Simulation summary

- ordered Sn0.2Si0.2Ge0.6 (C2/m, monoclinic): HSE06 energy of mixing from SnSi4 and SnGe4 in the C2/m structure 2.547 meV/atom